First-principles data

## tetragonal ZrAl2Si [I4/mmm]
DFT (r2SCAN) results
lowest zone-center optical phonon frequency (negative if imaginary): 105.2 cm-1

## tetragonal Na2CdOTe [P4/mmm]
SevenNet-0 (machine-learned potential) results
lowest zone-center optical phonon frequency (negative if imaginary): -50.09 cm-1

## Sn2TaSe4Te2 [C2/m], +0.5% biaxial strain in the (001) plane
r²SCAN+D3(BJ) results
lowest zone-center optical phonon frequency (negative if imaginary): -51.73 cm-1

## Ga3NPSb [P3m1], at 4 GPa
hybrid DFT (HSE06) results
lowest zone-center optical phonon frequency (negative if imaginary): 45.28 cm-1